C5H5Br2N in No. 29, at 6 GPa by DD-RSH-CAM → calculated band gap 4.18 eV